Simulation summary

With r²SCAN+U, we obtain for Ni2Rb2TeO6 (C2/m, #12) (600 K) a lattice component of thermal conductivity (κ_l) of 1.8 W m⁻¹ K⁻¹, an isotopically pure lattice thermal conductivity of 1.8 W m⁻¹ K⁻¹, a lattice thermal conductivity κ_L for 100 nm grains of 1.6 W m⁻¹ K⁻¹, a thermal diffusivity of the lattice of 0.67 mm²/s, a constant-volume volumetric heat capacity ρc_v of 2.69 MJ/(m³ K) and an anharmonic linewidth/frequency (heat-capacity-weighted, %) of 5.4.